Computed values

compound & space group & system & method & remark & anisotropic component (A∥ − A$_{iso}$)/2 of the ⁹¹Zr hyperfine tensor [MHz] \\
\hline
HfZrO$_{4}$ & Pc & (La$_\text{Hf}$ + Ti$_\text{Hf}$) complex, polar orthorhombic phase, Hf and Zr in alternate (001) planes, charge 0, spin 1/2, about C1 symmetry, nucleus: Zr with 7 O at 2.03 to 2.24 Å, 3.21 Å from the atom with the most spin & DD-PBE0 on HSE06 geometries & hardly checked against measurements for such a metal; a lower, rearranged state exists; the isotropic part lacks core polarization & -0.32 \\
baddeleyite (ZrO$_{2}$) & - & (Nb$_\text{Zr}$ + Si$_\text{Zr}$) complex, charge -1, spin 1, about C1 symmetry, nucleus: Zr with 7 O at 2.07 to 2.26 Å, 3.45 Å from the atom with the most spin & r2SCAN on HSE06 geometries & hardly checked against measurements for such a metal; the isotropic part lacks core polarization; in a test radical the isotropic part was over 25% off the all-electron value & -0.22 \\